Simulation summary

Q: What does HSE06 give for InGa2AlAs4 (Cm)?
A: The calculated Eg is 1.5 eV.